| compound | space group | method | volume [Å³/atom] |
|---|---|---|---|
| Ag2Pd2SbAs | P4mm, tetragonal | HSE06 | 18.1 |